crystal	space group	theory	lowest photon energy with direct absorption coefficient α_dir ≥ 1 μm⁻¹ [eV]	theoretical E_onset − E_g [eV]	lowest photon energy with direct absorption coefficient α_dir ≥ 10 μm⁻¹ [eV]	direct contribution to the absorption coefficient at 589 nm [per μm]	maximum theoretical PV efficiency for a 0.5-micrometer-thick absorber (direct absorption only) [%]
Li3LuS3	R-3	r2SCAN shifted to the HSE06 gap	4.54	0.40	4.83	0.00	0.0